Task: estimate the r²SCAN+rVV10 result for a surface Mo atom (bonded to 10 Mo, and to N of the adsorbate; 0.1 Å above the adsorbate-free surface's top heavy atom) beside intact adsorbed aniline on clean Mo(110) (adsorbate coverage of 0.89 per nm²).
Answer: length of the shortest molybdenum–molybdenum bond 2.72 angstrom, d_max(Mo–Mo) 3.17 angstrom and substrate–adsorbate bond distance d(Mo–N) 2.30 angstrom